First-principles data

Al diffusion along the Σ7 (21-30)[0001] symmetric tilt grain boundary in hcp Ru; r²SCAN (remark: this method missed its lab check); ΔE$_{sub}$ of Al relative to the most stable Al state there 0.00 eV; energy of the Al_Ru–V_Ru pair relative to the most stable Al state there 0.83 eV; relative energy of the Al interstitial or interstitialcy, referenced to the most stable Al state there 1.41 eV